Calculated properties

| Crystal | Space group | Method | Result | lab value |
|---|---|---|---|---|
| K1 Li2 P1 | R3m, rhombohedral | GGA-PBEsol | elastic tensor component C33 47.68 GPa; elastic tensor component C44 2.71 GPa; Poisson's ratio (Voigt–Reuss–Hill average) 0.273 | - |
| chalcopyrite CuInS2 | I-42d | r²SCAN | elastic tensor component C33 97.00 GPa; elastic tensor component C44 39.74 GPa; Poisson's ratio (Voigt–Reuss–Hill average) 0.335; longitudinal acoustic velocity (polycrystalline average) 4.809 km s⁻¹; aggregate shear-wave velocity VS 2.394 km s⁻¹; θD^el 289.0 K | Debye temperature 264 K (chalcopyrite) |